TiW(100) [bcc (100)] on a Ca3SnO(100) substrate by r2SCAN+rVV10 (remark: this method failed a lab check: work of separation) => work of separation 1.33 J/m²
amorphous Hf0.9Si0.1O2 on Ge by r2SCAN with hybrid band edges, after melting in r2SCAN (remark: this method failed its lab check) => electron barrier 2.87 eV, hole barrier 2.992 eV
Fm-3m Pd(111) on R-3c FeBO3(0001) by r2SCAN+rVV10 (remark: this method failed a lab check: work of separation) => work of separation 1.03 J/m²
copper aluminum diselenide (110) on zinc tin phosphide (110) by r2SCAN+rVV10 with HSE06 band edges (remark: not checked against measurements) => valence offset (film less substrate) -0.33 eV, conduction offset (film less substrate) 0.26 eV
lanthanum monosulfide/AlGaN2(0001) Schottky junction by r²SCAN => interface energy 1.25 J/m²
Ba2ZnBi2(011) on a potassium sulfide (110) substrate by r2SCAN+rVV10 => work of separation 0.52 J/m², shortest distance across 2.36 Å, interface dipole 1.41 eV
molybdenum(110)/matlockite-type lanthanum oxychloride (001) interface by r2SCAN+rVV10 (remark: this method failed a lab check: a work of adhesion's change between two substrates) => work of separation 0.74 J/m², work of adhesion (at most twice the metal's surface energy) 0.74 J/m², contact angle 141 degrees
platinum manganese (110) on an IrGe(101) substrate by r2SCAN+rVV10 => work of separation 3.43 J/m², shortest distance across 2.51 Å, contact potential -0.54 eV
phosphorus(010) on CdZnTe2(100) [zincblende (110)] by r2SCAN+rVV10 with HSE06 band edges => valence offset (film less substrate) 0.66 eV, conduction offset (film less substrate) -0.47 eV
gold(001)/silicon nitride (10−10) (β-silicon nitride type) interface by r2SCAN+rVV10 with HSE06 band edges => electron barrier 4.03 eV
osmium(0001)/scheelite-type calcium tungstate (001) interface by r2SCAN+rVV10 (remark: this method failed a lab check: a work of adhesion's change between two substrates) => work of separation 0.79 J/m², work of adhesion (at most twice the metal's surface energy) 0.79 J/m², contact angle 142 degrees
largely disordered Sc3Os on amorphous zirconia, with 4.5 O/nm² at the interface by r2SCAN with HSE06 band edges (remark: a learned potential made the glass; doubtful) => hole barrier 4.437 eV
Pnma GeS(100) on P42/mnm TiO2(101) by r2SCAN+rVV10 with HSE06 band edges => valence offset (film less substrate) 2.42 eV, conduction offset (film less substrate) 0.74 eV
copper indium oxide (01-12) on a scandium nitride (100) substrate by r2SCAN+rVV10 => work of separation 2.00 J/m², shortest distance across 2.12 Å, interface dipole 0.75 eV
aluminum arsenide (110) on AlInP2(112) [zincblende (110)] by r2SCAN+rVV10 with HSE06 band edges (remark: not checked against measurements) => valence offset (film less substrate) 0.14 eV, conduction offset (film less substrate) -0.06 eV
Pnma Zr3N4(100) on P-31m CdAs2O6(10-10) by r2SCAN+rVV10 with HSE06 band edges => valence offset (film less substrate) 3.17 eV, conduction offset (film less substrate) 0.90 eV